First-principles data

At the HISS level, MgAu2SnTe4 in I-4 shows a theoretical band gap of 0.51 eV.
At the PBEsol level, Cu1 Na1 Se1 in Cmcm, #63 (at 4 GPa) shows a theoretical band gap of 1.23 eV.